DFT results

Q: What does r2SCAN give for an O vacancy with two H inside, in amorphous InGaO (cation ratio In:Ga = 3:1) (8 sampled sites that can trap electrons, Fermi level at the conduction band minimum) (remark: a learned potential made the glass; not checked against measurements)?
A: The fraction of sites where charge state +2 has the lowest formation energy is 100 %.

Task: estimate the r2SCAN+rVV10 result for wurtzite ZnO with Mg on 66.7% of the cation sites ((0001) film at 0% biaxial strain, one quasi-random Mg32Zn16O48 cell).
Answer: volumetric mass density 3.825 g cm⁻³, ω<sub>eff</sub>,⊥ of the polar phonons (⊥ c) 486 cm-1 and effective polar phonon frequency for E ∥ c 431 cm-1

Q: What does HSE06 on r2SCAN geometries give for an O atom (bonded to 1 In, 1 Ga and 1 Zn; 3.29 Å from the defect) at an O vacancy (charge +2; the missing O was bonded to 1 Ga and 2 Zn; nearest metals Zn at 1.9 Å, Zn at 2.1 Å, Ga at 2.6 Å, Ga at 3.1 Å and Zn at 3.2 Å) in non-crystalline In–Ga–Zn oxide with [In]:[Ga]:[Zn] = 1:1:2 (remark: such values missed their lab check; a learned potential made the glass)?
A: The ¹⁷O quadrupole coupling constant (C_Q) is 6.24 MHz.

Q: What does r2SCAN+rVV10 give for H2O adsorbed on a free sheet of graphene (coverage 0.77 per nm², intact)?
A: The surface preparation energy (distortion to the adsorption geometry) is 0.00 eV, the E(adsorbate in adsorbed geometry) − E(relaxed free adsorbate) is 0.00 eV, the interaction term of the adsorption energy, with adsorbate and surface in their deformed geometries is -0.13 eV, the change in nonlocal dispersion energy on adsorption is -0.06 eV, the ΔE<sub>ZPE</sub> on adsorption is 0.02 eV and the highest harmonic vibrational frequency of the adsorbate is 3888 cm-1.

Task: estimate the HSE06 (partly with r2SCAN force constants) + T-matrix and Boltzmann transport result for the point defect Mn<sub>Ga</sub> in wurtzite GaN (neutral, 4 unpaired electrons, 1e20 defects/cm³) (remark: the same calculation in r2SCAN missed its lab check; leaves out scattering by the defect's spin or reorientation; from a small supercell, whose images affect the defect strongly).
Answer: average phonon-defect relaxation rate 1/τ at 1 THz, mass mismatch only 0.0019 ns⁻¹, average phonon-defect relaxation rate 1/τ at 1.5 THz, mass mismatch only 0.010 ns⁻¹, average phonon-defect relaxation rate 1/τ at 2 THz, mass mismatch only 0.033 ns⁻¹, average phonon-defect relaxation rate 1/τ at 3 THz, mass mismatch only 0.19 ns⁻¹, average phonon-defect relaxation rate 1/τ at 4 THz, mass mismatch only 0.87 ns⁻¹ and average phonon-defect relaxation rate 1/τ at 6 THz, mass mismatch only 6.8 ns⁻¹

Q: What does HSE06 on r2SCAN+rVV10 geometries give for V/N co-substituted tetragonal Hf<sub>0.5</sub>Zr<sub>0.5</sub>O<sub>2</sub> of space group P42/nmc, with V on 12.5% of cation sites and N on 6.25% of anion sites (stress-free, one quasi-random Hf14Zr14V4O60N4 cell) (remark: not checked against measurements; the tetragonal cell is distorted, and is tetragonal only on average)?
A: The highest occupied state relative to that of the ferroelectric Pca2_1 phase (anion alignment) is 0.02 eV and the CBM relative to the polar Pca21 phase's CBM, anion-aligned is -0.03 eV.

Q: What does PBEsol on r2SCAN geometries give for an extra Zn atom in amorphous Al2O3 (mean over cells' lowest sites) (remark: not checked against measurements; a learned potential made the glass)?
A: The trap level E<sub>t</sub> − E<sub>v</sub> (2+/0) is 2.44 eV.

Q: What does transition-state theory on rev-vdW-DF2//r2SCAN+rVV10 give for the reaction MoO2Cl2 → MoO2Cl2* (between the inhibitors) at a full inhibitor layer of (dimethylamino)trimethylsilane (bound by SiMe3(NMe2) → SiC5H14N* + ½ H2; 1.9 per nm²) on bare Ru(0001) (1.57 nm² cell, gas at 10 Pa) (remark: not checked against measurements; a lower path may exist; from a constrained structure, not a true saddle; the inhibitors move aside, over an unknown barrier; the product can fall back, so it assumes a further step that takes 1 s; the top may be a constrained point on the way into the layer; with estimated vibrations)?
A: The log10 of the site-normalised net rate (s⁻¹) at 250 °C, parallel reactions not considered is 1.9, the log10 of the site-normalised net rate (s⁻¹) at 400 °C, parallel reactions not considered is 1.2 and the log10 of the site-normalised net rate (s⁻¹) at 550 °C, parallel reactions not considered is -1.0.

Q: What does PW6B95-D3(BJ)//ωB97X-D3(BJ) give for the gas-phase abstraction Ga(C2H5)3 + OH → Ga(C2H4)(C2H5)2 + H2O?
A: The reaction enthalpy ΔH<sub>r</sub> (298 K) is -124.4 kJ/mol.

Task: estimate the transition-state theory on r2SCAN+rVV10 result for the reaction O-Hf(OMe)3* + H2O → O-Hf(OH)(OMe)2* + MeOH (co-reactant's ligand exchange; following O-H* + Hf(OMe)4 → O-Hf(OMe)3* + MeOH; the grafted Hf is bonded to two O of the surface) on hydroxylated monoclinic HfO2(-111), with 2.3 terminal OH and 2.3 bridging OH per nm² (1.31 nm² cell) (remark: this method missed its lab check on barriers; the barrier may be largely the molecule's release from another site; the products lie above the transition state).
Answer: log10 r (r in s⁻¹ per free site), from the gas phase at 1 Torr and 300 °C 4.4, log10 r (r in s⁻¹ per free site), from the gas phase at 1 Torr and 400 °C 4.1, log10 k (s⁻¹) for barrier crossing from the adsorbed state, 100 °C -0.1, log10 k (s⁻¹) for barrier crossing from the adsorbed state, 200 °C 2.7, log10 k (s⁻¹) for barrier crossing from the adsorbed state, 300 °C 4.5 and log10 k (s⁻¹) for barrier crossing from the adsorbed state, 400 °C 5.8

Q: What does ωB97M(2)//PBE0-D3(BJ) give for the gas-phase reaction Al(tBu)3 + H2O → Al(tBu)2(OH) + isobutane (remark: not checked against measurements)?
A: The ΔrH(298 K) is -172.7 kJ/mol.

Q: What does PBE0-D3(BJ) on r2SCAN+rVV10 geometries give for one CO2 molecule in amorphous SiOCN with 11 at.% H (Si<sub>40</sub>O<sub>40</sub>N<sub>18</sub>C<sub>10</sub>H<sub>14</sub> model) (at one cell's lowest site, centred 2.93 Å from the nearest atom of the undisturbed glass, closest contact O to H 2.40 Å) (remark: not checked against measurements; the glass is a bond-switching model; for the intact gas, which may also react with the glass)?
A: The ΔE<sub>sol</sub> (free gas → dissolved state, negative if exothermic) is -0.52 eV.

Task: estimate the HSE06 result for WSe<sub>2</sub> (2H, freestanding monolayer, 2% biaxial tension) with C in place of one Se atom (remark: such sites, shapes and spins missed their lab check).
Answer: total spin magnetization for charge state 0 0.0 Bohr magnetons, shortest C–W interatomic distance at charge 0 2.04 Å, Bader partial charge on the C atom, cell charge 0 -1.09 e, total spin magnetization for charge state -1 1 Bohr magnetons, shortest C–W interatomic distance at charge -1 2.04 Å and Bader partial charge on the C atom, cell charge -1 -1.15 e

Q: What does scalar-relativistic Hartree-Fock give for the Si + Cs system (two neutral atoms in free space) (lowest electronic state found, relative to the separate atoms) (remark: not checked against measurements)?
A: The pair interaction energy at an interatomic distance of 1.2 Å is 79.16 eV, the pair interaction energy at an interatomic distance of 1.3 Å is 56.33 eV, the pair interaction energy at an interatomic distance of 1.4 Å is 39.84 eV, the pair interaction energy at an interatomic distance of 1.5 Å is 28.11 eV, the pair interaction energy at an interatomic distance of 1.6 Å is 19.87 eV and the pair interaction energy at an interatomic distance of 1.8 Å is 10.16 eV.

Q: What does ωB97M(2)//PBE0-D3(BJ) give for the gas-phase reaction PH2Ph → PH + C6H6 (remark: not checked against measurements; a structure keeps a stray imaginary mode; the products need a change of spin)?
A: The Δ‡H at 298 K (one step) is 260.5 kJ/mol.

Task: estimate the HSE06 ΔSCF on r2SCAN+rVV10 geometries result for an O atom (in C8H21HfO4; bonded to H, C and Hf; donating an H bond to O) of reacted Hf(OEt)4 (turned into C8H21HfO4 (with H from the slab, on O)) on OH-terminated α-cristobalite SiO<sub>2</sub>(101) bearing 4.9 single Si–OH groups per square nanometer (coverage 0.61 per nm²) (remark: its lab check passed, but had no case like this; other products may be lower).
Answer: O 1s binding energy (referenced to the vacuum level of the adsorbate-free surface, calibrated to one measured line) 538.85 eV and O 1s CLS relative to the substrate component 0.90 eV